Simulation summary

Crystal, Space group, Functional, per-atom electron population of the occupied Ag(4d) states, Occupied Ag 4d band centre relative to the VBM [eV], per-atom electron population of the occupied Hg(5d) states, Occupied Hg 5d band centre relative to the VBM [eV], per-atom electron population of the occupied Zn(3d) states, Occupied Zn 3d band centre relative to the VBM [eV]
Ag2HgZnF6, "P2_1/c, no. 14", DFT (r2SCAN), 10, -0.61, 9.9, -4.87, 9.9, -3.94